amorphous In-Ga-O with In:Ga = 1:5, O atom (bonded to 2 In and 2 Ga; 2.96 Å from the defect) at an O vacancy (charge 0; the missing O was bonded to 2 In and 2 Ga; nearest metals In at 2.0 Å, In at 2.0 Å, Ga at 2.1 Å, Ga at 2.5 Å and Ga at 3.1 Å) by r²SCAN (remark: not checked against measurements; a learned potential made the glass; with the core hole its sign may differ) => O 1s binding energy shift without final-state effects, relative to the O average in the defect-free film 0.03 eV, ΔEB(O 1s, initial state) with respect to the same site in the defect-free cell 0.00 eV
gas-phase dissociation AlMe → Al + CH3 by ωB97M-V//ωB97X-D3(BJ) (remark: not checked against measurements) => bond dissociation energy (BDE) at 0 K 3.12 eV
hydroxylated monoclinic HfO2(-111), with 2.3 terminal OH and 2.3 bridging OH per nm², surface Hf atom (bonded to 6 O, and to Cl of the adsorbate; 1.5 Å below the adsorbate-free surface's top heavy atom; one of 2 alike) beside intact adsorbed Si2Cl6, coverage 0.76 per nm² by PBEsol ΔSCF on r²SCAN+rVV10 geometries (remark: its lab check passed, but had no case like this; partly dissociated, with a bond stretched by over 18%; its calibration, in a metal, may not carry over; at best metastable, as a reacted form is lower; less sure for a transition metal in a compound) => EB(Hf 4f7/2) (adsorbate-free surface E_vac = 0, calibrated to one experimental line) 21.17 eV
p(2×2) asymmetric-dimer phase of bare Si(100), gain peak (mostly the symmetric C-H stretch of CH3 bonded to N) in the infrared difference spectrum (after less before, reacting groups only, field normal to the surface, 20 cm-1 line width) of the step SiMe3(NMe2) → SiMe3* + NMe2*, slab model with a cell area of 1.2 nm² by r²SCAN+rVV10 (remark: not checked against measurements; this method's intensities are noisy on Si and Ge, and weak ones by twofold or more; the product may have lower forms) => IR intensity gain per cell, expressed as a single line of equal peak height 24 km/mol
zinc blende AlN with Zr on 12.5% of the cation sites and compensating vacancies on 4.17% of the cation sites, stress-free, one quasi-random Al40Zr6N48 cell by r²SCAN+rVV10 => ECN(Al) 4.0, average first-shell bond length of Al 1.895 Å, ECN(Zr) 3.9, average first-shell bond length of Zr 2.072 Å, ECN(N) 3.7, average first-shell bond length of N 1.908 Å
gaseous GaH(OEt), name: ethoxohydridogallium by ωB97M-V//ωB97X-D3(BJ) => cation relaxation energy (E_relaxed − E_neutral geometry) -1.18 eV, ΔE for anion relaxation from the neutral equilibrium structure -0.48 eV
Mo(CO)6 adsorption complex on hydroxylated rutile SnO2(110) (4.7 terminal OH/nm², 4.7 bridging OH/nm²), 0.78 intact molecules per nm² by rev-vdW-DF2//r²SCAN+rVV10 (remark: not checked against measurements; depends on the slab's thickness) => adsorption energy, negative when adsorption is favourable -0.33 eV
Ga1 N1, silver dopant on a gallium site (Ag_Ga), M_tot = 1 μ_B at q = -1, M_tot = 0 μ_B at q = -2, metastable state at q = -1 by HISS => configuration coordinate displacement ΔQ for the -1/-2 transition 1.14 amu^½ Å, ΔR_max between charge states -1 and -2 0.10 Å
Mg1 O1, zirconium dopant on a magnesium site (Zr_Mg), charge +2, atom: Mg with 6 O at 2.04 to 2.17 Å, 3.1 Å from the defect by HSE06 ΔSCF on r²SCAN geometries (remark: such values missed their lab check, which had only other elements; the frozen core may make Mg's shifts 10 to 20% too large) => ΔEB(Mg 2p) relative to the perfect crystal 0.90 eV
bare, unpassivated (001) surface of the C54 polymorph of TiSi2, Al atom (bonded to O and 2 C, and to Si and 2 Ti of the surface) of intact adsorbed AlMe2(OiPr), adsorbed at an areal density of 0.64/nm² by r²SCAN ΔSCF on r²SCAN+rVV10 geometries (remark: its lab check passed, but had no case like this; the thin slab distorts; the surface is metastable, as it has a lower form; its calibration, in a metal, may not carry over; a bond of the surface opens) => Al 2p3/2 core-level binding energy relative to EF (calibrated against one experimental peak) 73.73 eV
layered hexagonal (held flat) ZnO with Mg on 33.3% of the cation sites, stress-free, one quasi-random Zn32Mg16O48 cell by r²SCAN+rVV10 => mean atomic charge of Zn from Bader analysis 1.30 e, mean atomic charge of Mg from Bader analysis 1.74 e, mean atomic charge of O from Bader analysis -1.45 e
COS adsorption complex on OH-covered amorphous SiO2, with 4.1 OH groups/nm², 0.69 intact molecules per nm² by r²SCAN+rVV10 (remark: one small patch, and a learned potential made the glass; the surface is metastable, as it has a lower form) => E_def,surf 0.06 eV, adsorbate strain energy (distortion/interaction analysis) 0.01 eV, adsorbate-surface interaction energy E_int at the adsorbed geometry -0.53 eV, nonlocal vdW term of the adsorption energy -0.20 eV, ZPE change on adsorption 0.02 eV, highest normal-mode wavenumber of the adsorbate in the harmonic approximation 2070 cm⁻¹
anatase TiO2 in I41/amd, Al on Ti's site next to a vacancy of O, charge +2, spin 1/2, about C1 symmetry, nucleus: O with 3 Ti at 2.05 to 2.23 Å, with the most spin by r²SCAN on HSE06 geometries (remark: the defect's images may have set the spin's place) => oxygen-17 quadrupole coupling constant (QCC) -13.1 MHz, net spin within the atom's Voronoi cell 0.813 electrons
Ge(100)-(2×1):Br with one Br per dimer atom, etch step (*Ge)2GeBr2 + HF(g) → (*Ge)GeBr2F + *GeH (HF breaking the Ge-Ge back bond; once the site has reacted with 1 Br2), lateral cell size: 1.28 nm² by RPBE//r²SCAN+rVV10 (remark: r2SCAN+rVV10 missed its lab check on barriers; a barrierless path may exist; a higher saddle may lie on the way; a ligand bridges two atoms, which the equation doesn't show; includes the strain of a crowded layer; other bonds change too; the saddle covers only a later part of the step; the saddle covers only part of the step) => reverse activation energy 0.07 eV
Sc2Ni2Sn in P4/mbm, r2SCAN structure by LAK => average Fermi velocity 4.83 ×10⁵ m/s
the reaction Ru(CO)4* + O* → Ru(CO)3* + CO2* on Ru(0001) by RPBE//rev-vdW-DF2 (remark: only an estimate, as no saddle converged) => energy barrier measured from the isolated adsorbed reactants 1.67 eV
BHF adsorbed on Ir(211) by RPBE//rev-vdW-DF2 (remark: the same calculation in rev-vdW-DF2 missed its lab check; some starts fell apart, so it may be short-lived) => reaction energy to form it from the gases BH3, HF and H2 -2.24 eV
amorphous multicomponent oxide with In, Ga and Zn cations in a mole ratio of 3:1:2, Zn atom (bonded to 4 O at 1.92 to 2.12 Å), quenched sample no. 7, free of defects by LAK on r²SCAN geometries (remark: such values missed their lab check; a learned potential made the glass) => ⁶⁷Zn NQCC (C_Q) -28.2 MHz
amorphous multicomponent oxide with In, Ga and Zn cations in a mole ratio of 3:2:1, O atom (neighbours Ga at 1.83 Å (which has 4 O), Ga at 1.85 Å (4 O), Ga at 1.95 Å (5 O); 2.42 Å from the defect) at an O vacancy holding one H (charge +1; as H on metal; the missing O was bonded to 2 In and 2 Ga; nearest metals In at 2.0 Å, Ga at 2.3 Å, In at 2.3 Å, Ga at 2.4 Å and In at 2.9 Å) by LAK on r²SCAN geometries (remark: such values missed their lab check; a learned potential made the glass) => ¹⁷O quadrupole coupling C_Q (eQV_zz/h) 5.34 MHz, electric field gradient asymmetry parameter 0.42
Ta in place of Hf at the 180° domain wall on (010) in polar orthorhombic (Pca21) Hf0.5Zr0.5O2, with the tetragonal pattern kept and the polar layers in register, cations ordered in planes that alternate along c, charge +1, defect at (0, 0, 0) of the non-polar parent's cell, one defect per 53 Å² of wall, wall moving with oxygen staying in its cation tetrahedron by HSE06 on r²SCAN+rVV10 geometries (remark: not checked against measurements) => clean-wall barrier for an equal wall area 0.145 eV
the gas-phase reaction WCl(NMe2)5 → W(NMe2)5 + Cl by ωB97M(2)//PBE0-D3(BJ) (remark: the functionals disagree widely) => BDE_298 362.0 kJ/mol
aqueous [WO2(C6H4NO2)(OH)(H2O)], distorted octahedral, singlet, ligand bound by 1 carboxyl O and 1 ring N; ligand, in any protonation state: picolinate by B3LYP-D4/C-PCM with no outer waters => max. harmonic vib. freq. 3816 cm⁻¹
gaseous GaBr3(NHMe2) by PBE0-D3(BJ) => magnitude of the dipole moment 6.31 D, HOMO level -7.87 eV, calculated HOMO-LUMO separation 6.79 eV, ZPE 260.5 kJ/mol, molar entropy under standard conditions of pressure, 298 K 460 J/(mol K), harmonic ν̃ of the most intense IR band 315 cm⁻¹
N5 Ta3 in Cmcm, #63, chromium dopant on a tantalum site (Cr_Ta), site 8f (6 × N, mean bond length 2.09 Å) by DD-RSH-CAM => Cr–N nearest-neighbour bond length for charge -2 2.03 Å, Δr(Cr) from the lattice site, q = -2 0.08 Å